Simulation summary

FeCaTeO6 in P-31c
functional: HSE06
maximum absolute local magnetic moment on Fe (atomic-sphere integration): 3.37 μ_B
maximum absolute local magnetic moment on O (atomic-sphere integration): 0.11 μ_B

C22H12N6NiS4 in P-1
functional: HSE06
maximum absolute local magnetic moment on Ni (atomic-sphere integration): 0.39 μ_B

Cu2K4Cs2O5 in C2/m
functional: HSE06
maximum absolute local magnetic moment on Cu (atomic-sphere integration): 0.61 μ_B

V2PaErO8 in I-4
functional: HSE06
remark: 4f moments left out
maximum absolute local magnetic moment on V (atomic-sphere integration): 0.74 μ_B

Sr2NiRhO6 in Fm-3m
functional: HSE06
maximum absolute local magnetic moment on Ni (atomic-sphere integration): 1.72 μ_B
maximum absolute local magnetic moment on Rh (atomic-sphere integration): 1.37 μ_B
maximum absolute local magnetic moment on O (atomic-sphere integration): 0.23 μ_B

Sn2Ni2SrO7 in I4/mmm
functional: HSE06
maximum absolute local magnetic moment on Ni (atomic-sphere integration): 1.69 μ_B

Fe2Co6Ca3Sr5O24 in P1
functional: HSE06
maximum absolute local magnetic moment on Fe (atomic-sphere integration): 3.40 μ_B
maximum absolute local magnetic moment on Co (atomic-sphere integration): 2.73 μ_B
maximum absolute local magnetic moment on O (atomic-sphere integration): 0.22 μ_B

MnAg2Cs2Cl6 in C2/m
functional: HSE06
maximum absolute local magnetic moment on Mn (atomic-sphere integration): 4.48 μ_B